DFT results

Formula & System & Functional & Remark & Result \\
\hline
H/Si(001)-(2×1), H-covered everywhere but the reaction site & reaction SiH3Cl(g) → SiH3* + Cl* (dissociative adsorption) at the two atoms of one dimer (bare Si and bare Si), cell cross-section 2.36 nm² parallel to the surface & HSE06-D3(BJ)//r2SCAN+rVV10 with a ωB97M-V cluster correction & not checked against measurements & adsorption energy before reaction (negative if bound) -0.62 eV; reaction energy (from the separated reactants to the product) -2.53 eV \\
α-quartz SiO2(0001) with 9.7 geminal silanols per nm² & etch step (*O)2SiF2 + H2(g) → (*O)SiHF2 + *OH (H2 breaking the Si-O back bond), 1.44 nm² cell & HSE06-D3(BJ)//r2SCAN+rVV10 & not checked against measurements & adsorption energy before reaction (negative if bound) -0.09 eV; reaction energy (from the separated reactants to the product) 0.97 eV; reaction energy (from the separated reactants to the product, at the best site found) 0.82 eV \\